Computed values

When the neutral Se vacancy in YSeF in P4/nmm (relative to the pure elements, supercell of 24 atoms) is calculated with HSE06 (remark: doubtful: it includes the strain energy of another functional's geometry), the formation energy is 4.39 eV.
When the neutral Ru vacancy in RuIr6Ga intermetallic in P4/mmm (relative to the pure elements, supercell of 32 atoms) is calculated with rev-vdW-DF2 (remark: doubtful: it includes the strain energy of another functional's geometry), the formation energy is 2.83 eV.
When a neutral Al vacancy (site 2 of 7) in Al7As6Sb in R3m (42-atom cell, from the pure elements) is calculated with r²SCAN, the formation energy is 3.28 eV.
We ran r2SCAN+D3(BJ)-ATM on a neutral In self-interstitial in In2Ga2BAs5 in Cm (relative to the pure elements, supercell of 50 atoms) (remark: doubtful: it includes the strain energy of another functional's geometry) and found that its formation energy is 1.77 eV.
We ran PBEsol on a neutral N interstitial in Nb5Mo5Si6 in P1 (32-atom cell, from the pure elements) and found that its formation energy is 0.60 eV.
We ran PBEsol on a neutral F interstitial defect in BSiPN4 in R3 (relative to the pure elements, supercell of 49 atoms) and found that its formation energy is -1.49 eV.
When a neutral H interstitial in YAu8Al4 in C2/m (26-atom cell, from the pure elements) is calculated with LDA (remark: doubtful: it includes the strain energy of another functional's geometry), the formation energy is 0.29 eV.
We ran r²SCAN on a neutral O interstitial defect in sodium silver fluoride NaAgF4 in I4/mcm (relative to the pure elements, supercell of 24 atoms) and found that its formation energy is 2.20 eV.
When a neutral H interstitial defect in Hf4PdCu intermetallic in P4/mmm (relative to the pure elements, supercell of 54 atoms) is calculated with HSE06 (remark: doubtful: it includes the strain energy of another functional's geometry), the formation energy is -0.76 eV.
When a neutral He interstitial defect in NaAlAsO4F in C2/c (relative to the pure elements, supercell of 32 atoms) is calculated with HSE06 (remark: doubtful: it includes the strain energy of another functional's geometry), the formation energy is 1.02 eV.
We ran PBEsol on a neutral O vacancy (site 6 of 6) in Mg3InAlO6 in R3m (33-atom cell, from the pure elements) and found that its formation energy is 4.73 eV.
We ran LDA on a neutral O self-interstitial in pinchite (Hg5O4Cl2) (relative to the pure elements, supercell of 44 atoms) (remark: doubtful: it includes the strain energy of another functional's geometry) and found that its formation energy is 0.85 eV.
We ran BEEF-vdW on the neutral Ge vacancy in strontium nickel tin germanide SrNiSn2Ge in I4mm (relative to the pure elements, supercell of 25 atoms) (remark: doubtful: it includes the strain energy of another functional's geometry) and found that its formation energy is 1.08 eV.
When a neutral Pb interstitial in Cs2PbF6 in P-3m1 (27-atom cell, from the pure elements) is calculated with LDA (remark: doubtful: it includes the strain energy of another functional's geometry), the formation energy is -1.21 eV.
We ran PBEsol on the neutral Ga vacancy in WMn2Ga intermetallic in Fm-3m (relative to the pure elements, supercell of 32 atoms) and found that its formation energy is 3.41 eV.
We ran PBEsol on a neutral Na vacancy in NaLuRuH6 in F-43m (36-atom cell, from the pure elements) and found that its formation energy is 3.50 eV.
When a neutral Cu vacancy (site 3 of 5) in LaCu10In in Pmmm (24-atom cell, from the pure elements) is calculated with r²SCAN, the formation energy is 0.76 eV.
We ran MACE-MPA-0 (machine-learned potential) on a neutral O interstitial defect in lanthanum silver copper arsenide La2AgCu3As4 in P-4m2 (relative to the pure elements, supercell of 30 atoms) (remark: doubtful) and found that its formation energy is -2.15 eV.
We ran r2SCAN+SOC on a neutral Bi vacancy (site 3 of 4) in SrLa2Bi9 in P4/mmm (24-atom cell, from the pure elements) (remark: doubtful: it includes the strain energy of another functional's geometry) and found that its formation energy is 0.34 eV.
We ran PET-MAD-S 1.6 (machine-learned potential) on a neutral Te self-interstitial in ordered Cd0.25Hg0.25Zn0.5Te in Amm2 (relative to the pure elements, supercell of 32 atoms) (remark: doubtful) and found that its formation energy is 2.05 eV.
We ran PBEsol on the neutral N vacancy (next to 2 Hf and 3 Zr) in hafnium zirconium nitride Hf4Zr3N8 in C2/m (relative to the pure elements, supercell of 30 atoms) and found that its formation energy is 3.48 eV.
We ran SevenNet-l3i5 (machine-learned potential) on a neutral O interstitial defect in SrPt2Zn3 intermetallic in P6/mmm (relative to the pure elements, supercell of 36 atoms) and found that its formation energy is -2.32 eV.
We ran LDA on a neutral Bi-on-Ge antisite (next to 3 S) in Ge2Bi2STe4 in R3m (relative to the pure elements, supercell of 36 atoms) (remark: doubtful: it includes the strain energy of another functional's geometry) and found that its formation energy is -0.30 eV.
We ran PBEsol on a neutral H interstitial in CoPtNi6 in P-6m2 (24-atom cell, from the pure elements) and found that its formation energy is -0.11 eV.
When a neutral vanadium-on-Al antisite (site 2 of 2) in vanadium aluminum germanide V12Al3Ge in Pmmm (relative to the pure elements, supercell of 32 atoms) is calculated with PBEsol, the formation energy is 0.25 eV.
We ran HSE06 on a neutral Ta-on-Sr antisite (site 1 of 2) in strontium tantalum titanium oxide Sr3TaTi2O9 in P-3m1 (relative to the pure elements, supercell of 45 atoms) (remark: doubtful: it includes the strain energy of another functional's geometry) and found that its formation energy is 6.25 eV.
We ran r²SCAN on the neutral Ba vacancy (site 1 of 2) in barium hafnium iron oxide Ba3HfFe2O9 in P-3m1 (relative to the pure elements, supercell of 30 atoms) (remark: doubtful: two programs disagree under PBEsol) and found that its formation energy is 9.40 eV.
We ran LDA on a neutral O interstitial in HfZrSSe3 in P3m1 (48-atom cell, from the pure elements) (remark: doubtful: it includes the strain energy of another functional's geometry) and found that its formation energy is -2.30 eV.
We ran r²SCAN on a neutral Zr-on-Hf antisite (site 2 of 2) in hafnium zirconium nitride Hf4Zr3N7 in C2/m (relative to the pure elements, supercell of 42 atoms) and found that its formation energy is -0.08 eV.
When the neutral Mo vacancy (site 1 of 5) in Nb3Mo5CN7 in Pm (relative to the pure elements, supercell of 32 atoms) is calculated with PET-OMat-S (machine-learned potential), the formation energy is 2.70 eV.
When a neutral In-on-Ti antisite in Ti2Ir2In intermetallic in P4/mbm (relative to the pure elements, supercell of 30 atoms) is calculated with PET-OMat-S (machine-learned potential), the formation energy is 1.65 eV.
We ran LDA on the neutral Te vacancy (site 9 of 9) in BiSb5Te9 in P3m1 (relative to the pure elements, supercell of 45 atoms) (remark: doubtful: it includes the strain energy of another functional's geometry) and found that its formation energy is 1.94 eV.